Computed values

Compound & Case & Functional & Result \\
\hline
ZrO2:Sc,F (antipolar Pbca, Sc = 3.12% of cations, F = 1.56% of anions) & zero pressure, one Zr31ScO63F SQS & r2SCAN+rVV10 & ECN(Sc) 7.0; mean bond distance of Sc to its bonded neighbours 2.153 Å; ECN(Zr) 6.8; mean bond distance of Zr to its bonded neighbours 2.149 Å; ECN(O) 3.5; mean bond distance of O to its bonded neighbours 2.146 Å \\
Sc-Ta co-doped m-Hf0.5Zr0.5O2 (P21/c), 6.25 cat% Sc and 6.25 cat% Ta & zero pressure, one Hf14Zr14Sc2Ta2O64 SQS & r2SCAN+rVV10 & ECN(Sc) 6.5; mean bond distance of Sc to its bonded neighbours 2.146 Å; ECN(Hf) 6.7; mean bond distance of Hf to its bonded neighbours 2.126 Å; ECN(Zr) 6.7; mean bond distance of Zr to its bonded neighbours 2.138 Å \\
ZrO2:Sc (Pca2₁, 6.25% cation-site substitution, 1.56% of O sites vacant for charge balance) & epitaxially strained to the (111) plane of the polar phase at +2% biaxial strain, in its own lowest-energy orientation, single Zr30Sc2O63 SQS & r2SCAN+rVV10 & ECN(Sc) 6.0; mean bond distance of Sc to its bonded neighbours 2.142 Å; ECN(Zr) 6.5; mean bond distance of Zr to its bonded neighbours 2.150 Å; ECN(O) 3.3; mean bond distance of O to its bonded neighbours 2.150 Å \\
monoclinic (P21/c) HfO2 with Sc on 12.5% of the cation sites and Ta on 12.5% of the cation sites & stress-free, one quasi-random Hf24Sc4Ta4O64 cell & r2SCAN+rVV10 & ECN(Sc) 6.4; mean bond distance of Sc to its bonded neighbours 2.137 Å; ECN(Hf) 6.7; mean bond distance of Hf to its bonded neighbours 2.122 Å; ECN(Ta) 6.6; mean bond distance of Ta to its bonded neighbours 2.040 Å \\
La,Sc-codoped t-Hf0.5Zr0.5O2 (P42/nmc) with 6.25% La and 6.25% Sc on the cation sublattice and 3.12% of O sites vacant for charge compensation & zero pressure, one Hf14Zr14La2Sc2O62 SQS & r2SCAN+rVV10 & ECN(Sc) 5.9; mean bond distance of Sc to its bonded neighbours 2.128 Å; ECN(O) 3.4; mean bond distance of O to its bonded neighbours 2.155 Å \\
wurtzite-structure AlN with an overall cation-site Sc fraction of 33.3% and the dopants filling adjacent cation layers along c in turn & unstrained Al32Sc16N48 supercell & r2SCAN+rVV10 & ECN(Sc) 3.9; mean bond distance of Sc to its bonded neighbours 2.040 Å; ECN(Al) 4.0; mean bond distance of Al to its bonded neighbours 1.921 Å; ECN(N) 3.9; mean bond distance of N to its bonded neighbours 1.953 Å \\
Sc-doped m-Hf0.5Zr0.5O2 (P21/c), 6.25 cat% Sc, with 1.56% compensating O vacancies & epitaxially strained to the (001) plane of the polar phase at +2% biaxial strain, in its own lowest-energy orientation, single Hf15Zr15Sc2O63 SQS & r2SCAN+rVV10 & ECN(Sc) 6.1; mean bond distance of Sc to its bonded neighbours 2.128 Å; ECN(Hf) 6.6; mean bond distance of Hf to its bonded neighbours 2.123 Å; ECN(Zr) 6.6; mean bond distance of Zr to its bonded neighbours 2.136 Å \\
polar orthorhombic (Pca21) HfO2 with Sc on 3.12% of the cation sites and Ta on 3.12% of the cation sites & stress-free, one quasi-random Hf30ScTaO64 cell & r2SCAN+rVV10 & ECN(Sc) 6.7; mean bond distance of Sc to its bonded neighbours 2.159 Å; ECN(Hf) 6.8; mean bond distance of Hf to its bonded neighbours 2.131 Å; ECN(Ta) 6.6; mean bond distance of Ta to its bonded neighbours 2.045 Å \\